Simulation summary

Task: estimate the rev-vdW-DF2 result for a freestanding sheet of Zr2WTiSe8 (space group P2/m, #10) (2-layer).
Answer: work function 5.3 eV

Q: What does DFT-PBE give for a neutral Sn-site vacancy (site 1 of 3) in ordered Sn0.375Si0.125Ge0.5 (space group P3m1, #156) (32-atom simulation cell)?
A: The mean outward NN displacement Δr around the defect is -0.552 Å and the max. displacement of host atoms is 0.633 Å.